Computed values

compound, symmetry, method, result
Se10I2, C2, r2SCAN+rVV10, ΔHf 0.02 eV/atom
barium magnesium iodide BaMgI4, "I4_1/a, No. 88", HSE06 hybrid DFT, calculated direct band gap 4.54 eV
K2Fe(SO4)F2, "P-1, No. 2", r2SCAN+U, density ρ 2.76 g/cm³; energy above the convex hull of competing phases 44 meV per atom
Hf7Ni6Sn7 intermetallic, "Amm2, No. 38", DFT (PBE), density ρ 10.38 g/cm³; energy above the convex hull of competing phases 45 meV per atom; cohesive energy 5.33 eV/atom; total DOS at the Fermi energy 0.14 per eV per atom